{"compound": "RbFeO6I", "space_group": "P312", "system": "(11-20) facet, 5.0 Å thick", "method": "vdW-DF-cx", "maximum site-projected spin moment [μB]": 2.916}
{"compound": "RbTiSe2", "system": "(001)-oriented film, roughly 8 angstroms thick, using the ordered phase's crystallographic axes, outermost selenium atoms replaced by tellurium", "method": "BLYP", "maximum site-projected spin moment [μB]": 0.897}